Computed values

DFT-HSE06 gives W$_3$Co (Pm$\bar{3}$n) a theoretical band gap of 0.0 eV.
MACE-MPA-0+D3(BJ) (machine-learned potential) gives InAl$_2$B$_2$N$_5$ (Imm2) (+3% uniaxial strain along [001]) a lowest optical phonon at the zone centre (negative if imaginary) of 116.5 cm⁻¹.
DFT-PBEsol gives CuAlSn$_2$O$_6$ (R3) an elastic constant C44 of 61.99 GPa, a Poisson's ratio (Hill average) of 0.311, a longitudinal speed of sound in a polycrystal of 6.436 km/s, a transverse speed of sound in a polycrystal of 3.370 km/s and an elastic Debye temperature of 506.0 K.
BEEF-vdW gives Ag$_4$InSn (Amm2) a density of states within about 0.4 eV of the Fermi level of 0.275 states/eV per atom and an energy of mixing from Ag2In and Ag2Sn in the Cmcm structure of -6.974 meV/atom.
DFT-PBEsol predicts that ZrCuSn (P$\bar{6}$m2) has a lowest optical phonon at the zone centre (negative if imaginary) of 81.54 cm⁻¹.
r2SCAN-L gives ordered Sn$_{0.5}$Ge$_{0.5}$P (I$\bar{4}$2d) a density of states within about 0.2 eV of the Fermi level of 0.185 states/eV per atom.
DFT-PBEsol predicts that YCu$_2$Ga$_3$ (P6/mmm) has a volume of 16 Å³ per atom.
HSE12s predicts that PdCu$_4$ (I4/m) (+2.25% uniaxial strain along [001], other dimensions held) has a theoretical band gap of 0.0 eV.